At the r2SCAN-D4//ωB97X-D3(BJ) level, gaseous GaMe3(PH3) (name: trimethyl(phosphine)gallium) (remark: not checked against measurements) shows an ionization energy without geometry relaxation of 8.60 eV and an adiabatic IE of 7.73 eV.
According to ωB97M-V//ωB97X-D3(BJ), the gas-phase dissociative electron attachment e⁻ + Hf(NEt2)4 → Hf(NEt2)3⁻ + NEt2 (remark: not checked against measurements) has a thermochemical reaction threshold ΔE(0 K) of 4.12 eV.
According to RPBE, interstitial Pt (Pt_i) in PtAl2 (platinum dialuminide) [Fm-3m, #225] (remark: the same calculation in r2SCAN missed its lab check on diffusion in compounds) has a migration energy barrier of 2.35 eV and an activation enthalpy of diffusion, ΔH_f + ΔH_m, at stoichiometry and 300 °C of 2.93 eV.
At the rev-vdW-DF2 level, atomic O on O-precovered Ir(111) (7.4 O/nm²) (surface cell area 1.61 nm²) shows a shortest O–Ir bond length between adsorbate and surface of 2.02 angstrom.
According to r2SCAN-D4//ωB97X-D3(BJ), the gas-phase dissociative electron attachment e⁻ + SiOF → SiF + O⁻ (remark: not checked against measurements) has a thermochemical reaction threshold ΔE(0 K) of 4.41 eV.
According to ωB97X-D3(BJ), gaseous C2HF⁻ (doublet, anion of: fluoroacetylene) (remark: the ion is at best metastable) has an energy of zero-point vibrations of 0.469 eV.
According to HSE06, a C vacancy near the interface of SiO2 on the polar faces of 4H-SiC (0.6 Å into the 4H-SiC from interface 2, the C face, (000-1), of 4H-SiC against SiO2, at a site bonded to 4 Si) (remark: one site in one model; one charge is only metastable; this method missed its lab check) has a thermodynamic charge-state transition energy (-1/-2) measured from the valence band top of 4H-SiC of 3.18 eV, an E_CBM − ε(-1/-2) in 4H-SiC of -0.04 eV, a defect level (-1/-2) above E_V of a-SiO2 of 5.53 eV and a thermodynamic transition level (-1/-2), energy below the conduction band minimum of amorphous SiO2 of 1.94 eV.
According to ωB97M-V//ωB97X-D3(BJ), gaseous TiCl(NH2)3 (name: triamidochlorotitanium) has a N(2p) character of the hole left by vertical ionisation of 84 %, a Ti(3d) character of the hole left by vertical ionisation of 10 %, a Cl(3p) character of the hole left by vertical ionisation of 4 % and a r.m.s. radius of the orbital that loses an electron on vertical ionisation of 1.5 angstrom.
According to PBE0-D3(BJ)//ωB97X-D3(BJ), the bimolecular gas-phase addition step H2 + MoOF4 → MoH(OH)F4 (remark: not checked against measurements) has a reaction enthalpy ΔH_r (298 K) of 117.2 kJ mol⁻¹.
At the transition-state theory on ωB97M-V//PBE0-D3(BJ) level, the gas-phase reaction Zr(OEt)4 + HF → ZrF(OEt)3 + EtOH (remark: not checked against measurements; the reactants first form a complex; the barrier from the reactants' complex may be much higher; at the collision or kT/h limit) shows a log10(k′/s⁻¹), with k′ the pseudo-first-order rate constant at 100 Pa co-reactant and 200 °C of 6.9.
At the transition-state theory on ωB97M-V//r2SCAN+rVV10 level, the reaction O-[C3H9Si]* + Hf(NMe2)4 → O-Hf(NMe2)3* + [C3H9Si]NMe2 (Hf(NMe2)4 = tetrakis(dimethylamido)hafnium) at a full inhibitor layer of (dimethylamino)trimethylsilane (bound by SiMe3(NMe2) + H* → SiC3H9* + C2H7N; 3.9 per nm²) on amorphous Ta2O5 with 4.7 OH per nm² (1.27 nm² cell, gas at 10 Pa) (remark: not checked against measurements; from a constrained structure, not a true saddle; one patch of a glass that a learned potential made; the slab has a lower form; with estimated vibrations) shows an Arrhenius activation energy for reaction from the adsorbed state (250 °C) of 3.12 eV, a log10 of the rate constant from the adsorbed state in s⁻¹ at 250 °C of -21.6 and a log10 of the reaction probability per surface collision at 250 °C of -34.0.
According to r2SCAN+rVV10, one Ru atom on free-standing monolayer 1H-MoSe2 with O in place of one Se of the upper face (at its deepest site) has an out-of-plane position relative to the sheet centre plane of 1.25 angstrom, a Bader charge on the Ru atom of 0.27 e, a local magnetic moment on the Ru atom from Hirshfeld partitioning of 0.00 Bohr magnetons, a net magnetic moment (spin) of 0 Bohr magnetons, a shortest Ru-O distance of 1.95 angstrom and a shortest Ru-Mo distance of 2.14 angstrom.